DFT results

With WC, we obtain for tetragonal BaPd₂InAl (100) (P4/nmm, no. 129) (6.8 Å film) (remark: doubtful: it includes the strain energy of another functional's geometry) an E_surf of 0.92 J/m^2.

Calculations on orthorhombic AuSnBi₂ (100) (Pmmn, no. 59) (5.9 Å film) with DFT (PBEsol) (remark: doubtful) yield a density of states within about 0.2 eV of the Fermi energy of 0.535 states/eV per atom.